DFT results

Formula & Space group & Theory & Result \\
\hline
Ti$_{5}$Al$_{2}$Sn & I4/mcm, tetragonal & DFT (r2SCAN) & electrons per atom (filled shells, Ti 3d) 2.9; band centre from the Fermi level (filled shells, Ti 3d) -1.33 eV; electrons per atom (filled shells, Al 3p) 2.5; band centre from the Fermi level (filled shells, Al 3p) -2.38 eV; electrons per atom (filled shells, Sn 5s) 1.4; band centre from the Fermi level (filled shells, Sn 5s) -8.22 eV \\
LiMo$_{6}$S$_{8}$ & R$\bar{3}$, rhombohedral & DFT (r2SCAN) & electrons per atom (filled shells, Mo 4d) 5.2; band centre from the Fermi level (filled shells, Mo 4d) -2.83 eV; electrons per atom (filled shells, S 3p) 4.5; band centre from the Fermi level (filled shells, S 3p) -3.91 eV \\
CsTlCeCl$_{6}$ & P$\bar{3}$1c, trigonal & r²SCAN+rVV10 & electrons per atom (filled shells, Cs 5p) 6.0; band centre from the valence band top (filled shells, Cs 5p) -6.10 eV; electrons per atom (filled shells, Tl 6s) 2.0; band centre from the valence band top (filled shells, Tl 6s) -2.40 eV; electrons per atom (filled shells, Tl 6p) 0.7; electrons per atom (filled shells, Ce 5d) 2.0 \\
Y$_{4}$RuIr & C2/c, monoclinic & DFT (r2SCAN) & electrons per atom (filled shells, Y 4d) 2.0; band centre from the Fermi level (filled shells, Y 4d) -2.08 eV; electrons per atom (filled shells, Ru 4d) 7.6; band centre from the Fermi level (filled shells, Ru 4d) -2.08 eV; electrons per atom (filled shells, Ir 5d) 8.1; band centre from the Fermi level (filled shells, Ir 5d) -2.74 eV \\
RbTlAs$_{2}$O$_{6}$ & C2/c, monoclinic & DFT (r2SCAN) & electrons per atom (filled shells, As 4s) 0.6; band centre from the valence band top (filled shells, As 4s) -8.84 eV; electrons per atom (filled shells, As 4p) 1.3; band centre from the valence band top (filled shells, As 4p) -5.03 eV; electrons per atom (filled shells, O 2p) 4.9; band centre from the valence band top (filled shells, O 2p) -2.72 eV \\
Cr(NH$_{3}$)F$_{3}$ & Aem2, orthorhombic & r²SCAN+U+rVV10 & electrons per atom (filled shells, Cr 3d) 3.9; band centre from the valence band top (filled shells, Cr 3d) -1.82 eV; electrons per atom (filled shells, N 2p) 4.3; band centre from the valence band top (filled shells, N 2p) -4.53 eV; electrons per atom (filled shells, H 1s) 0.4; band centre from the valence band top (filled shells, H 1s) -5.87 eV \\
C2H5N5 & P31 & r²SCAN+rVV10 & electrons per atom (filled shells, C 2p) 2.6; band centre from the valence band top (filled shells, C 2p) -4.77 eV; electrons per atom (filled shells, H 1s) 0.5; band centre from the valence band top (filled shells, H 1s) -5.56 eV; electrons per atom (filled shells, N 2p) 3.4; band centre from the valence band top (filled shells, N 2p) -3.63 eV \\
Mn$_{3}$NiRh$_{2}$As$_{3}$ & Amm2, orthorhombic & DFT (r2SCAN) & electrons per atom (filled shells, Mn 3d) 5.5; band centre from the Fermi level (filled shells, Mn 3d) -3.29 eV; electrons per atom (filled shells, Ni 3d) 8.9; band centre from the Fermi level (filled shells, Ni 3d) -2.32 eV; electrons per atom (filled shells, Rh 4d) 8.3; band centre from the Fermi level (filled shells, Rh 4d) -3.12 eV \\
TiRh$_{5}$In$_{4}$ & P4/mmm, tetragonal & DFT (r2SCAN) & electrons per atom (filled shells, In 5p) 2.0; band centre from the Fermi level (filled shells, In 5p) -4.17 eV \\
Cu2S & P43212 & DFT (r2SCAN) & electrons per atom (filled shells, Cu 3d) 9.8; band centre from the valence band top (filled shells, Cu 3d) -2.47 eV; electrons per atom (filled shells, S 3p) 5.0; band centre from the valence band top (filled shells, S 3p) -4.64 eV \\
C13H13O5PW & P-1 & r²SCAN+rVV10 & electrons per atom (filled shells, P 3p) 2.7; band centre from the valence band top (filled shells, P 3p) -2.92 eV; electrons per atom (filled shells, O 2p) 4.4; band centre from the valence band top (filled shells, O 2p) -6.31 eV \\
Nb$_{2}$Ir$_{2}$InBi & I$\bar{4}$2d, tetragonal & DFT (r2SCAN) & electrons per atom (filled shells, In 5p) 2.4; band centre from the valence band top (filled shells, In 5p) -2.45 eV; electrons per atom (filled shells, Bi 6s) 1.6; band centre from the valence band top (filled shells, Bi 6s) -11.86 eV; electrons per atom (filled shells, Bi 6p) 3.4; band centre from the valence band top (filled shells, Bi 6p) -3.76 eV \\